Calculated properties

According to DFT (r2SCAN), KNbCl6 (F-43m) (temperature: 600, doping: 21) has a conductivity mass for n-type doping of 10²¹ cm⁻³ at 600 K of 2.87 m0, a complexity factor N_v*K* for n-type doping of 10²¹ carriers/cm³ at 600 K of 1.9, a maximum n-type power factor along the best axis at 600 K (τ = 10 fs) of 34.8 μW/(cm K²), a hole transport effective mass at 600 K and a carrier density of 10²¹ cm⁻³ of 2.41 m0, a N_v*K* at 600 K for a hole density of 10²¹ cm⁻³ of 2.6 and a maximum p-type power factor along the best axis at 600 K (τ = 10 fs) of 44.1 μW/(cm K²).

According to DFT (r2SCAN), Ba2MgCl6 (Fm-3m) (temperature: 600, doping: 21) has a conductivity mass for n-type doping of 10²¹ cm⁻³ at 600 K of 0.63 m0, a complexity factor N_v*K* for n-type doping of 10²¹ carriers/cm³ at 600 K of 1.6, a maximum n-type power factor along the best axis at 600 K (τ = 10 fs) of 16.2 μW/(cm K²), a hole transport effective mass at 600 K and a carrier density of 10²¹ cm⁻³ of 3.12 m0, a N_v*K* at 600 K for a hole density of 10²¹ cm⁻³ of 4.6 and a maximum p-type power factor along the best axis at 600 K (τ = 10 fs) of 65.9 μW/(cm K²).

At the DFT (r2SCAN) level, orthorhombic TiSe3 (Cmcm, #63) (temperature: 600, doping: 21) shows a conductivity mass for n-type doping of 10²¹ cm⁻³ at 600 K of 0.57 m0, a complexity factor N_v*K* for n-type doping of 10²¹ carriers/cm³ at 600 K of 9.5, a maximum n-type power factor along the best axis at 600 K (τ = 10 fs) of 230.0 μW/(cm K²), a hole transport effective mass at 600 K and a carrier density of 10²¹ cm⁻³ of 0.99 m0, a N_v*K* at 600 K for a hole density of 10²¹ cm⁻³ of 1.7 and a maximum p-type power factor along the best axis at 600 K (τ = 10 fs) of 49.4 μW/(cm K²).

At the DFT (r2SCAN) level, Na2ThP2 (P-3m1) (temperature: 600, doping: 21) shows a conductivity mass for n-type doping of 10²¹ cm⁻³ at 600 K of 1.13 m0, a complexity factor N_v*K* for n-type doping of 10²¹ carriers/cm³ at 600 K of 4.2, a maximum n-type power factor along the best axis at 600 K (τ = 10 fs) of 67.8 μW/(cm K²), a hole transport effective mass at 600 K and a carrier density of 10²¹ cm⁻³ of 1.57 m0, a N_v*K* at 600 K for a hole density of 10²¹ cm⁻³ of 5.1 and a maximum p-type power factor along the best axis at 600 K (τ = 10 fs) of 84.9 μW/(cm K²).

According to DFT (r2SCAN), trigonal Ni2Hf2SeS3 (P3m1, #156) (temperature: 600, doping: 21) has a conductivity mass for n-type doping of 10²¹ cm⁻³ at 600 K of 1.30 m0, a complexity factor N_v*K* for n-type doping of 10²¹ carriers/cm³ at 600 K of 4.7, a maximum n-type power factor along the best axis at 600 K (τ = 10 fs) of 70.6 μW/(cm K²), a hole transport effective mass at 600 K and a carrier density of 10²¹ cm⁻³ of 0.79 m0, a N_v*K* at 600 K for a hole density of 10²¹ cm⁻³ of 0.6 and a maximum p-type power factor along the best axis at 600 K (τ = 10 fs) of 14.1 μW/(cm K²).

At the DFT (r2SCAN) level, rhombohedral ThMgH6 (R-3m, #166) (temperature: 600, doping: 21) shows a conductivity mass for n-type doping of 10²¹ cm⁻³ at 600 K of 0.76 m0, a complexity factor N_v*K* for n-type doping of 10²¹ carriers/cm³ at 600 K of 5.7, a maximum n-type power factor along the best axis at 600 K (τ = 10 fs) of 60.5 μW/(cm K²), a hole transport effective mass at 600 K and a carrier density of 10²¹ cm⁻³ of 1.42 m0, a N_v*K* at 600 K for a hole density of 10²¹ cm⁻³ of 7.2 and a maximum p-type power factor along the best axis at 600 K (τ = 10 fs) of 90.7 μW/(cm K²).

According to DFT (r2SCAN), rhombohedral BaPtH6 (R-3m, #166) (temperature: 600, doping: 21) has a conductivity mass for n-type doping of 10²¹ cm⁻³ at 600 K of 0.55 m0, a complexity factor N_v*K* for n-type doping of 10²¹ carriers/cm³ at 600 K of 6.4, a maximum n-type power factor along the best axis at 600 K (τ = 10 fs) of 96.7 μW/(cm K²), a hole transport effective mass at 600 K and a carrier density of 10²¹ cm⁻³ of 0.94 m0, a N_v*K* at 600 K for a hole density of 10²¹ cm⁻³ of 2.8 and a maximum p-type power factor along the best axis at 600 K (τ = 10 fs) of 40.8 μW/(cm K²).